PBEsol predicts that Si: silicon with 3 H added, structure 74cd87 has an E − E_initial of -0.26 eV.